formula  symmetry  case  functional  remark  solution energy (against bulk Cu and bulk Pt) [eV]
PtAl2  Fm-3m  Cu on Pt's site  PBEsol on r2SCAN geometries  not checked against measurements  2.04